DFT results

formula & case & method & remark & result \\
\hline
amorphous SiO$_{2}$ with a surface OH density of 4.1 nm⁻² & band of the antisymmetric Si-C stretch of CH3 bonded to Si (mixed with the skeletal bend at Si bonded to two C, Cl and O; one mode per cell) at the reacting site after the step O-H* + SiMe3Cl → O-SiMe2Cl* + CH4, A$_{cell}$ = 1.5 nm² & r2SCAN+rVV10 & one small patch, and a learned potential made the glass; the product may have lower forms & bond length averaged over the stretching bonds 1.841 Å; Cartesian spring constant between the bonded atoms along the internuclear axis 16.5 eV/Å²; relative weight of the specified vibration in the band 63 % \\
Rh(111) with no preadsorbed species & band of the Si-H stretch of SiH bonded to three Rh (one mode per cell) at the reacting site after the step SiH2Cl* → SiH2* + Cl* (earlier: SiH2Cl2 dissociates at its bond to Cl), A$_{cell}$ = 1.0 nm² & r2SCAN+rVV10 & the product may have lower forms & bond length averaged over the stretching bonds 1.491 Å; Cartesian spring constant between the bonded atoms along the internuclear axis 16.5 eV/Å² \\
β-Si$_{3}$N$_{4}$(0001) with NH$_{2}$ and NH coverages of 6.0 and 6.0 nm⁻² & band of the Si-N stretch of NH2 bonded to Si (mixed with the motion of the slab's own bonds; the lower in wavenumber of 2 such; one mode per cell) at the reacting site after the step N-H* + Hf(NEtMe)4 → N-Hf(NEtMe)3* + HNEtMe, A$_{cell}$ = 1.5 nm² & DFT (PBEsol) & the product may have lower forms & bond length averaged over the stretching bonds 1.754 Å \\
hydroxylated α-Al$_{2}$O$_{3}$(0001) (15.3 bridging OH/nm²) & band of the Al-O stretch of OH bonded to two Al (mixed with the rock of CH3 bonded to Si; antisymmetric Si-C stretch of CH3 bonded to Si; one mode per cell) at the reacting site before the step O-SiMe3* + ZnEt2 → O-ZnEt* + SiMe3Et (earlier: SiMe3(NMe2) binds at O-H and loses NMe2 as HNMe2), A$_{cell}$ = 1.4 nm² & r2SCAN+rVV10 & - & bond length averaged over the stretching bonds 1.813 Å; Cartesian spring constant between the bonded atoms along the internuclear axis 11.0 eV/Å²; relative weight of the specified vibration in the band 28 % \\
amorphous InGaZnO$_{4}$ with a surface OH density of 6.9 nm⁻² & band of the antisymmetric Ga-O stretch of OH bonded to Ga and W (mixed with the skeletal bend at W bonded to four F and three O; symmetric W-O stretch of OH bonded to Ga and W; one mode per cell) at the reacting site after the step O-WF5* + H2O → O-WF4(OH)* + HF (earlier: WF6 binds at O-H and loses F as HF), A$_{cell}$ = 1.2 nm² & r2SCAN+rVV10 & one small patch, and a learned potential made the glass; the product may have lower forms & bond length averaged over the stretching bonds 1.954 Å; Cartesian spring constant between the bonded atoms along the internuclear axis 7.3 eV/Å²; relative weight of the specified vibration in the band 42 % \\
hydroxylated m-HfO$_{2}$(-111) surface (OH coverage: 2.3 nm⁻² terminal, 2.3 nm⁻² bridging) & band of the O-H stretch of hydrogen-bonded OH bonded to two Hf (the higher in wavenumber of 2 such; one mode per cell) at the reacting site after the step O-H* + MoF6 → O-MoF5* + HF, A$_{cell}$ = 1.3 nm² & rev-vdW-DF2 & other bonds also changed, which the equation doesn't show; the product may have lower forms & bond length averaged over the stretching bonds 0.975 Å \\
Mo(110) with no preadsorbed species & band of the C-C stretch of CH3 bonded to C (mixed with the rock of CH2 bonded to C and Ru; the higher in wavenumber of 2 such; one mode per cell) at the reacting site after the step Ru(dmbd)(CO)3 → Ru(dmbd)(CO)2* + CO* (dmbd = 2,3-dimethylbutadiene), A$_{cell}$ = 1.1 nm² & DFT (PBEsol) & the product may have lower forms & bond length averaged over the stretching bonds 1.495 Å \\
(10-10) surface of AlN with one OH group bonded to each outermost aluminum and one hydrogen atom to each outermost nitrogen & band of the O-H stretch of weakly hydrogen-bonded OH bonded to Al (4 modes per cell) at the reacting site before the step O-H* + HfCl4 → O-HfCl3* + HCl, A$_{cell}$ = 0.9 nm² & r2SCAN+rVV10 & - & bond length averaged over the stretching bonds 0.965 Å; Cartesian spring constant between the bonded atoms along the internuclear axis 48.5 eV/Å²; H-bond length d(H···O) 2.35 Å \\
Ru(0001) with no preadsorbed species & band of the symmetric C-H stretch of CH3 bonded to Si (one mode per cell) at the reacting site before the step SiMe3* → SiMe2* + Me* (earlier: SiMe3(NMe2) dissociates at its bond to NMe2), A$_{cell}$ = 1.0 nm² & rev-vdW-DF2 & - & bond length averaged over the stretching bonds 1.105 Å \\
hydrogen-terminated silicon (100)-(2×1) with one hydrogen atom at each end of every dimer & band of the C-C stretch of CH3 bonded to C (mixed with the skeletal bend at C bonded to three C and Hf; 2 modes per cell) at the reacting site after the step Si-H* + Hf(MeCp)2Me(OMe) → Si-Hf(MeCp)2(OMe)* + CH4, A$_{cell}$ = 1.2 nm² & rev-vdW-DF2 & the product may have lower forms & bond length averaged over the stretching bonds 1.497 Å \\
W(110) with no preadsorbed species & band of the Mo-F stretch of F bonded to Mo (one mode per cell) at the reacting site after the step MoF6 → MoF5* + F*, A$_{cell}$ = 1.1 nm² & rev-vdW-DF2 & the product may have lower forms & bond length averaged over the stretching bonds 1.913 Å \\